Simulation summary

La-Zn-In compound La2Zn2In3 (P2_1/m, monoclinic), neutral indium vacancy (V_In) (6-fold site), supercell size: 28 atoms by HSE06 -> average DOS within approximately ±0.4 eV of the Fermi level 0.376 states/eV per atom
La-Rh-Au compound La3Rh7Au2 (C2/m, monoclinic) by r²SCAN+SOC -> average DOS within approximately ±0.4 eV of the Fermi level 0.742 states/eV per atom